Calculated properties

* RhCo in R-3m, +1.2% biaxial strain in the (11-20) plane: MACE-MPA-0 (machine-learned potential) E_strained − E_unstrained 4.976 meV atom⁻¹, ⟨σ∥⟩ (tension positive) 5.027 GPa